| Formula | Case | Functional | Si-F Wiberg bond order (bond to the leaving group) | Intrinsic atomic orbital charge on the central Si [e] | Intrinsic atomic orbital charge on the leaving F [e] |
|---|---|---|---|---|---|
| third transition state in the aqueous cleavage of the Si-F bond of Si(SiH3)3-F (a cluster model of silicon after a halogen's etch) by water | 4 further explicit waters, in pure water, associative path; at this point: Si-F breaks and 3 H transfers | ωB97M-V/SMD//B3LYP-D4 | 0.24 | 0.55 | -0.68 |